Simulation summary

## the gas-phase reaction Si(CH3)3(N(CH3)2) + Si(OH)(CH3)(OSiH3)2 → Si(CH3)(OSiH3)2(OSi(CH3)3) + HN(CH3)2, second reactant: a molecular model of a silanol beside a methyl; surface modeled: a low-k organosilicate
transition-state theory with Eckart tunneling on PBE0-D3(BJ)//ωB97X-D3(BJ) results
remark: not checked against measurements; part of the path wasn't followed, so the barrier may be higher
log10 rate constant (cm3 molecule-1 s-1, 100 °C, high-P limit): -21.6
log10 rate constant (cm3 molecule-1 s-1, 200 °C, high-P limit): -20.8
log10 rate constant (cm3 molecule-1 s-1, 300 °C, high-P limit): -20.3
log10 rate constant (cm3 molecule-1 s-1, 400 °C, high-P limit): -19.9

## the gas-phase silylation MoCl4 + SiHCl3 → Mo(SiCl3)Cl3 + HCl
transition-state theory with Eckart tunneling on r²SCAN-D4//ωB97X-D3(BJ) (ωB97X-V for some structures) results
remark: not checked against measurements
log10 rate constant (cm3 molecule-1 s-1, 100 °C, high-P limit): -33.5
log10 rate constant (cm3 molecule-1 s-1, 200 °C, high-P limit): -29.5
log10 rate constant (cm3 molecule-1 s-1, 300 °C, high-P limit): -26.8
log10 rate constant (cm3 molecule-1 s-1, 400 °C, high-P limit): -24.9

## homogeneous gas reaction of MoO$_{2}$F$_{2}$ with CO yielding MoOF$_{2}$ and CO$_{2}$ by transfer of an oxygen atom
transition-state theory with Eckart tunneling on PBE0-D3(BJ)//ωB97X-D3(BJ) results
remark: the same calculation in ωB97M-V missed its lab check on rates; needs a change of spin, so may be far slower
base-10 logarithm of the bimolecular rate constant in cm³ molecule⁻¹ s⁻¹ for the singlet path at 100 °C in the high-pressure limit: -26.9
base-10 logarithm of the bimolecular rate constant in cm³ molecule⁻¹ s⁻¹ for the singlet path at 200 °C in the high-pressure limit: -24.0
base-10 logarithm of the bimolecular rate constant in cm³ molecule⁻¹ s⁻¹ for the singlet path at 300 °C in the high-pressure limit: -22.1
base-10 logarithm of the bimolecular rate constant in cm³ molecule⁻¹ s⁻¹ for the singlet path at 400 °C in the high-pressure limit: -20.8

## metathesis reaction TaI$_{5}$ + AlH$_{3}$ → TaHI$_{4}$ + AlH$_{2}$I in the gas phase
transition-state theory with Eckart tunneling on r²SCAN-D4//ωB97X-D3(BJ) results
remark: not checked against measurements; in ωB97M-V at 300 °C it's limited by collisions, so only an upper bound; overstated, as the saddle lies below the reactants
log10 rate constant (cm3 molecule-1 s-1, 100 °C, high-P limit): -9.4
log10 rate constant (cm3 molecule-1 s-1, 200 °C, high-P limit): -9.3
log10 rate constant (cm3 molecule-1 s-1, 300 °C, high-P limit): -9.3
log10 rate constant (cm3 molecule-1 s-1, 400 °C, high-P limit): -9.3

## the gas-phase oxidative addition Ir(EtCp) + CH4 → IrH(EtCp)(CH3)
transition-state theory with Eckart tunneling on r²SCAN-D4//ωB97X-D3(BJ) results
remark: the same calculation in ωB97M-V missed its lab check on rates; needs a change of spin, so may be far slower; overstated, as the saddle lies below the reactants; may be far slower at low pressure; strong spin-orbit coupling is left out
base-10 logarithm of the bimolecular rate constant in cm³ molecule⁻¹ s⁻¹ for the singlet path at 100 °C in the high-pressure limit: -9.2
base-10 logarithm of the bimolecular rate constant in cm³ molecule⁻¹ s⁻¹ for the singlet path at 200 °C in the high-pressure limit: -9.2
base-10 logarithm of the bimolecular rate constant in cm³ molecule⁻¹ s⁻¹ for the singlet path at 300 °C in the high-pressure limit: -9.5
base-10 logarithm of the bimolecular rate constant in cm³ molecule⁻¹ s⁻¹ for the singlet path at 400 °C in the high-pressure limit: -9.9

## gas-phase reaction Ru(C2H5)Cp(CO) + Si(OH)(CH3)(OSiH3)2 → RuH(OSi(CH3)(OSiH3)2)(C2H5)Cp(CO), second reactant: a molecular model of a silanol beside a methyl; surface modeled: a low-k organosilicate
transition-state theory with Eckart tunneling on PBE0-D3(BJ)//ωB97X-D3(BJ) results
remark: not checked against measurements
log10 rate constant (cm3 molecule-1 s-1, 100 °C, high-P limit): -27.5
log10 rate constant (cm3 molecule-1 s-1, 200 °C, high-P limit): -25.4
log10 rate constant (cm3 molecule-1 s-1, 300 °C, high-P limit): -23.9
log10 rate constant (cm3 molecule-1 s-1, 400 °C, high-P limit): -22.9

## formation of MoO(OH)I$_{3}$ from MoO$_{2}$I$_{2}$ and HI via gas-phase addition
transition-state theory with Eckart tunneling on r²SCAN-D4//ωB97X-D3(BJ) results
remark: not checked against measurements; part of the path wasn't followed, so the barrier may be higher; may be far slower at low pressure
log10 rate constant (cm3 molecule-1 s-1, 100 °C, high-P limit): -19.6
log10 rate constant (cm3 molecule-1 s-1, 200 °C, high-P limit): -18.5
log10 rate constant (cm3 molecule-1 s-1, 300 °C, high-P limit): -17.7
log10 rate constant (cm3 molecule-1 s-1, 400 °C, high-P limit): -17.1

## formation of Mo(OH)$_{2}$Cl$_{2}$ from MoO$_{2}$Cl$_{2}$ and H$_{2}$ via gas-phase addition
transition-state theory with Eckart tunneling on PW6B95-D3(BJ)//ωB97X-D3(BJ) results
remark: not checked against measurements; needs a change of spin, so may be far slower; may be far slower at low pressure; a path in another spin may be far faster
base-10 logarithm of the bimolecular rate constant in cm³ molecule⁻¹ s⁻¹ for the singlet path at 100 °C in the high-pressure limit: -39.3
base-10 logarithm of the bimolecular rate constant in cm³ molecule⁻¹ s⁻¹ for the singlet path at 200 °C in the high-pressure limit: -34.6
base-10 logarithm of the bimolecular rate constant in cm³ molecule⁻¹ s⁻¹ for the singlet path at 300 °C in the high-pressure limit: -30.9
base-10 logarithm of the bimolecular rate constant in cm³ molecule⁻¹ s⁻¹ for the singlet path at 400 °C in the high-pressure limit: -28.3

## gas-phase protolysis Ru(C2H5)Cp(CO)2 + HI → Ru(C2H5)I(CO)2 + CpH
transition-state theory with Eckart tunneling on PW6B95-D3(BJ)//ωB97X-D3(BJ) results
remark: the same calculation in ωB97M-V missed its lab check on rates
log10 rate constant (cm3 molecule-1 s-1, 100 °C, high-P limit): -29.1
log10 rate constant (cm3 molecule-1 s-1, 200 °C, high-P limit): -25.8
log10 rate constant (cm3 molecule-1 s-1, 300 °C, high-P limit): -23.7
log10 rate constant (cm3 molecule-1 s-1, 400 °C, high-P limit): -22.2

## the gas-phase addition MoOF4 + H2 → MoH(OH)F4
transition-state theory with Eckart tunneling on ωB97M-V//ωB97X-D3(BJ) results
remark: not checked against measurements; may be far slower at low pressure
log10 rate constant (cm3 molecule-1 s-1, 100 °C, high-P limit): -43.0
log10 rate constant (cm3 molecule-1 s-1, 200 °C, high-P limit): -36.6
log10 rate constant (cm3 molecule-1 s-1, 300 °C, high-P limit): -32.3
log10 rate constant (cm3 molecule-1 s-1, 400 °C, high-P limit): -29.2

## gas-phase insertion reaction of SiH2 with RhCl3 giving Rh(SiH2Cl)Cl2
transition-state theory with Eckart tunneling on PBE0-D3(BJ)//ωB97X-D3(BJ) results
remark: the same calculation in ωB97M-V missed its lab check on rates; in ωB97M-V at 300 °C it's limited by collisions, so only an upper bound; a ground state's spin is unsure; needs a change of spin, so may be far slower; overstated, as the saddle lies below the reactants; may be far slower at low pressure
base-10 logarithm of the bimolecular rate constant in cm³ molecule⁻¹ s⁻¹ for the singlet path at 100 °C in the high-pressure limit: -9.4
base-10 logarithm of the bimolecular rate constant in cm³ molecule⁻¹ s⁻¹ for the singlet path at 200 °C in the high-pressure limit: -9.3
base-10 logarithm of the bimolecular rate constant in cm³ molecule⁻¹ s⁻¹ for the singlet path at 300 °C in the high-pressure limit: -9.3
base-10 logarithm of the bimolecular rate constant in cm³ molecule⁻¹ s⁻¹ for the singlet path at 400 °C in the high-pressure limit: -9.2

## the gas-phase abstraction HfCl4 + SiH3 → HfCl3 + SiH3Cl
transition-state theory with Eckart tunneling on PW6B95-D3(BJ)//ωB97X-D3(BJ) results
remark: not checked against measurements; strong spin-orbit coupling is left out
log10 rate constant (cm3 molecule-1 s-1, 100 °C, high-P limit): -17.2
log10 rate constant (cm3 molecule-1 s-1, 200 °C, high-P limit): -16.3
log10 rate constant (cm3 molecule-1 s-1, 300 °C, high-P limit): -15.7
log10 rate constant (cm3 molecule-1 s-1, 400 °C, high-P limit): -15.3